According to a mean-field microkinetic model on rev-vdW-DF2 (worse than guessing on published processes), thermal ALD of HfSi on Si-terminated HfSi(210) (axes b < c < a) from HfF4, then SiCl4, then H2 (doses: 10 Pa for 2 s then 100 Pa for 10 s then 100 Pa for 10 s, with 5 s purges) (remark: this model missed its lab check; some by-products' volatility is assumed; no growth of HfSi; that may be false, as this functional puts deposition too far uphill; growth may be false, as a reactant would probably just condense) has a net number of Hf atoms deposited per unit area per cycle at 100 °C of 0.00 atoms/nm², a net number of Si atoms deposited per unit area per cycle at 100 °C of 0.00 atoms/nm², a net number of Hf atoms deposited per unit area per cycle at 200 °C of 0.00 atoms/nm² and a net number of Si atoms deposited per unit area per cycle at 200 °C of 0.032 atoms/nm².